Simulation summary

Task: estimate the binary-encounter-Bethe (BEB) theory on Hartree-Fock orbitals with an ωB97M-V threshold result for gaseous GeMeI2 (name: diiodo(methyl)germanium) (remark: not checked against measurements).
Answer: total electron-impact ionization cross section at the peak 16.8 Å² and electron kinetic energy at the ionisation cross-section peak (E_peak) 56 eV

Q: What does RPBE + a Boltzmann size-effect model give for CsCl-type LuPd in Pm-3m (averaged over orientations, single crystal with fully diffuse surfaces) (remark: not checked against measurements; its bulk resistivity comes from a calculation that missed its lab check)?
A: The resistivity at 295 K for a film thickness of 5 nm is 16.6 μΩ cm, the resistivity at 295 K for a film thickness of 10 nm is 12.2 μΩ cm, the resistivity at 295 K for a film thickness of 20 nm is 9.91 μΩ cm and the resistivity at 295 K for a film thickness of 50 nm is 8.59 μΩ cm.